reconstructed F-terminated amorphous SiO2, one impact of a neutral 25 eV Ar atom, incident along the normal, aimed at a point 0.1 Å from the highest atom, which is F, on a line that passes 0.10 Å from F 0.8 Å above the top and 1.02 Å from Si 0.4 Å below the top, slab at 0 K by r2SCAN molecular dynamics (remark: not checked against measurements; the slab is thin for this impact; one trajectory, not a mean; a learned potential made the glass) -> exit angle of the reflected Ar (from the normal) 45 degrees, scattering angle of the reflected Ar (from its incident direction) 135 degrees
clean MgO(100), one impact of a neutral 15 eV Ar atom, incident along the normal, aimed at a point 0.1 Å from the highest Mg atom, on a line that passes 0.10 Å from Mg at the top and 0.09 Å from O 2.1 Å below the top, slab at 0 K by r2SCAN molecular dynamics (remark: not checked against measurements; one trajectory, not a mean) -> exit angle of the reflected Ar (from the normal) 6 degrees, scattering angle of the reflected Ar (from its incident direction) 174 degrees